r²SCAN-D4//ωB97X-D3(BJ) predicts that the gas-phase dissociative electron attachment e⁻ + Ge(OH)(OiPr) → Ge(OH)⁻ + OiPr (remark: not checked against measurements) has a thermochemical threshold energy at 0 K of 3.17 eV. DFT-r2SCAN predicts that Zn at the Σ5 symmetric tilt grain boundary with [001] tilt axis and (310) GB plane in bcc Mo (Mo-site substitution at the site of greatest compression, GB area per solute 0.78 nm²) (remark: this method missed its lab check) has a segregation energy from a substitutional site in bulk Mo (negative if bound) of 0.07 eV. binary-encounter-Bethe (BEB) theory on Hartree-Fock orbitals with an ωB97M-V threshold gives gaseous ZrCp2 (name: bis(cyclopentadienyl)zirconium) (remark: not checked against measurements; Hartree-Fock's electronic state may differ from DFT's) a total electron-impact ionization cross section at 8 eV of 1.18 Å², a total electron-impact ionization cross section at 10 eV of 2.70 Å², a total electron-impact ionization cross section at 12 eV of 4.80 Å², a total electron-impact ionization cross section at 15 eV of 7.59 Å², a total electron-impact ionization cross section at 20 eV of 13.0 Å² and a total electron-impact ionization cross section at 30 eV of 20.7 Å². r²SCAN+rVV10 gives monoclinic (P21/c) ZrO2 where Y and Ti occupy 12.5% and 6.25% of the cation sites and compensating vacancies occupy 3.12% of the O sites (cell and ions relaxed to zero stress, single Zr26Y4Ti2O62 SQS cell) a mean static permittivity (at fixed strain) of 20.5, a lowest principal static permittivity (at fixed strain) of 16.5, a middle principal static permittivity (at fixed strain) of 21.0 and a highest principal static permittivity (at fixed strain) of 24.0. binary-encounter-Bethe (BEB) theory on Hartree-Fock orbitals with an ωB97M-V threshold predicts that gaseous IrFCl (name: chlorofluoroiridium) (remark: not checked against measurements; Hartree-Fock's electronic state may differ from DFT's) has a total electron-impact ionization cross section at 12 eV of 0.0917 Å², a total electron-impact ionization cross section at 15 eV of 0.704 Å², a total electron-impact ionization cross section at 20 eV of 2.44 Å², a total electron-impact ionization cross section at 30 eV of 5.17 Å², a total electron-impact ionization cross section at 50 eV of 7.59 Å² and a total electron-impact ionization cross section at 70 eV of 8.29 Å². r²SCAN + Kubo-Greenwood on PBEsol geometries gives randomly placed O atoms on N sites in Ta2N (P-3m1) (3.0 per 100 lattice sites, or 9% of the N sites, atoms at rest, averaged over directions) (remark: not checked against measurements; over 15% unsure, as the sampled cells differ; the extrapolation to zero broadening is over 20% unsure) a residual resistivity of 15.7 μΩ cm and a residual resistivity per defect concentration of 5.2 μΩ cm per % of sites. transition-state theory on r²SCAN+rVV10 predicts that HfI4 adsorbed on a full inhibitor layer of acetic acid (bound by AcOH + NH2* → C2H3O2* + NH3; 4.3 per nm²) on non-crystalline Si3N4 with 4.3 surface NH2 and 4.3 surface NH per square nanometer (simulation cell cross-section 1.16 nm²) (remark: not checked against measurements; one patch of a glass that a learned potential made; the slab has a lower form; with estimated vibrations) has a Arrhenius activation energy of molecular desorption (250 °C) of 1.44 eV, a log10 of the prefactor of molecular desorption in s⁻¹ (250 °C) of 19.2, a log10 of the rate constant of molecular desorption in s⁻¹ (150 °C) of 2.1, a log10 of the rate constant of molecular desorption in s⁻¹ (250 °C) of 5.4 and a log10 of the rate constant of molecular desorption in s⁻¹ (350 °C) of 7.6. optB88-vdW on rev-vdW-DF2 geometries predicts that an ordered monolayer of the phosphonic acid C10H6F17O3P (R-PO(OH)2 → RPO3H* + H*, R = 1H,1H,2H,2H-perfluorodecyl, H* on a surface anion) on bare Cu2O(111) (1.61 molecules per nm², 1 per cell) (remark: not checked against measurements; a non-stoichiometric surface may be more stable; protons moved, so the layer isn't quite the equation's product; includes a rearrangement of the surface) has a reaction energy per molecule (from the uncoated surface and the gas, negative if favourable) of -3.30 eV. HISS gives an O vacancy near the interface of Si4O5N2 on Si(001) (0.8 Å into the amorphous Si4O5N2 from interface 1, total charge 0, reaction: among the atoms of Si-Si + H2, a step that breaks H-H and forms Si-H and Si-H) (remark: one path at one site in one model; not checked against measurements) an energy of the initial state relative to the neutral site alone and H2 in the gas of 0.39 eV and an energy of the final state relative to the neutral site alone and H2 in the gas of -2.11 eV. RPBE + transition-state theory with a kT/h prefactor predicts that near-interface trivalent silicon (two N back bonds, one O back bond), Si2N2O on Si(001) (3.4 Å into the amorphous Si2N2O from interface 2, total charge 0, reaction: Si-H + HF → Si-F + H2) (remark: one path at one site in one model; the reactants have a lower arrangement; not checked against measurements) has a log10 of the zero-point-corrected forward rate per second (at 125 °C) of -3.1 and a log10 of the zero-point-corrected forward rate per second (at 400 °C) of 3.7. scalar-relativistic r²SCAN predicts that an isolated pair of neutral Zn and Ta atoms (lowest electronic state found, relative to the separate atoms) (remark: not checked against measurements) has an interaction energy (0.35 Å apart) of 7719.1 eV, an interaction energy (0.4 Å apart) of 5197.6 eV, an interaction energy (0.45 Å apart) of 3629.2 eV, an interaction energy (0.5 Å apart) of 2603.2 eV, an interaction energy (0.6 Å apart) of 1389.8 eV and an interaction energy (0.7 Å apart) of 754.3 eV. DFT (LDA) gives Y,Ga-codoped t-Hf0.5Zr0.5O2 (P42/nmc) with 6.25% Y and 6.25% Ga on the cation sublattice and 3.12% of O sites vacant for charge compensation (cell and ions relaxed to zero stress, single Hf14Zr14Y2Ga2O62 SQS cell) (remark: the same calculation in r2SCAN+rVV10 missed its lab check; the cell is held, and may deform if free) a mean static permittivity (at fixed strain) of 31.8, a lowest principal static permittivity (at fixed strain) of 22.6, a middle principal static permittivity (at fixed strain) of 34.0 and a highest principal static permittivity (at fixed strain) of 38.9.